Calculated properties

With LDA, we obtain for the (010) surface plane of InGa3PAs3 in P1 (slab thickness = 6.0 Å) (remark: doubtful: it includes the strain energy of another functional's geometry) a surface energy γ of 0.80 J/m^2. With PBEsol, we obtain for the (001) surface of MnAlSi in P4/nmm (22.8 Å film) a surface energy γ of 1.79 J/m^2. Calculations on the (101) surface plane of Ag4Sn in I4/m (slab thickness = 10.6 Å) with r2SCAN+D3(BJ)+SOC (remark: doubtful: it includes the strain energy of another functional's geometry) yield a surface energy γ of 1.17 J/m^2. Calculations on the (11-20) surface plane of SrFeO6I in P312 (slab thickness = 7.8 Å) with HSE06 (remark: not the ground state; doubtful: two programs disagree under PBEsol) yield a surface energy γ of 1.39 J/m^2. Calculations on the (10-10) surface of Y6MnAs2 in P-62m (6.7 Å film) with PBEsol yield a surface energy γ of 0.96 J/m^2. Calculations on the (11-20) surface of BeCdSSe in P3m1 (9.5 Å film) with PBEsol+D3(BJ) (remark: doubtful: it includes the strain energy of another functional's geometry) yield a surface energy γ of 0.47 J/m^2. With PBEsol+U+SOC, we obtain for the (001) surface plane of TbNiAl2 in Cmcm (slab thickness = 6.8 Å) (remark: doubtful: it includes the strain energy of another functional's geometry) a surface energy γ of 1.85 J/m^2. Calculations on the (100) surface of CdHg2SeTe2 in Imm2 (6.8 Å film) with MACE-MPA-0 (machine-learned potential) yield a surface energy γ of 0.14 J/m^2. Calculations on the (11-20) surface of InAl4As4Sb in R3m (8.3 Å film) with r2SCAN+SOC (remark: doubtful: it includes the strain energy of another functional's geometry) yield a surface energy γ of 0.68 J/m^2. With vdW-DF3-opt2, we obtain for the (110) surface of Mo3Cr in P4/mmm (8.7 Å film) (remark: doubtful: it includes the strain energy of another functional's geometry) a surface energy γ of 3.12 J/m^2. With optB88-vdW, we obtain for the (100) surface plane of RhCo2Pt in I-4m2 (slab thickness = 7.4 Å) (remark: doubtful: it includes the strain energy of another functional's geometry) a surface energy γ of 2.51 J/m^2. With MACE-MPA-0 (machine-learned potential), we obtain for the (110) surface plane of Mo2RuCu in P4mm (slab thickness = 6.7 Å) a surface energy γ of 2.03 J/m^2. Calculations on the (11-20) surface plane of Ti2NAs in R3m (slab thickness = 7.8 Å) with r2SCAN yield a surface energy γ of 1.83 J/m^2. Calculations on the (010) surface plane of Hf2NbVN4 in Cm (slab thickness = 6.2 Å) with r2SCAN yield a surface energy γ of 2.68 J/m^2. With PBEsol, we obtain for the (100) surface of Mg6AuZn in I4/mmm (4.6 Å film) a surface energy γ of 0.83 J/m^2. With r2SCAN, we obtain for the (101) surface plane of CaPd4Sn2 in I4/mcm (slab thickness = 14.5 Å) a surface energy γ of 1.16 J/m^2.